Calculated properties

(11-20) rhombohedral TiTa2NbMo4 surface (space group R-3m), 11.3 Å slab; DFT (PBEsol); density of states N(E) averaged over approximately E_F ± 0.2 eV 0.922 states/eV per atom